DFT results

Calculations on Cs₄Sc₆CCl₁₃ [I4₁/amd] with r2SCAN+rVV10 yield an EFG tensor eigenvalue Vzz for Cs of 6.02 ×10²¹ V/m², an EFG asymmetry parameter η at the Cs site of 0.50, a magnitude of the Cs quadrupole coupling constant of 0.499 MHz, a maximum cesium nuclear quadrupole resonance (NQR) frequency of 0.104 MHz, an EFG tensor eigenvalue Vzz for C of 0.06 ×10²¹ V/m² and an EFG asymmetry parameter η at the C site of 0.00.
Calculations on Cu8Zn [I4/mmm] with DFT-r2SCAN yield a mean Bader basin volume V_Bader of Cu of 11.7 Å³ and a mean Bader basin volume V_Bader of Zn of 11.5 Å³.
With DFT-r2SCAN, we obtain for Hf3ZrCu2 [P4mm] a NN Hf–Cu separation of 2.80 Å and a NN Zr–Cu separation of 2.89 Å.
Calculations on KBa2ReO6 [P21/c] with DFT-r2SCAN yield a mean Bader basin volume V_Bader of K of 16.8 Å³, a mean Bader basin volume V_Bader of Ba of 24.4 Å³, a mean Bader basin volume V_Bader of Re of 8.5 Å³ and a mean Bader basin volume V_Bader of O of 14.8 Å³.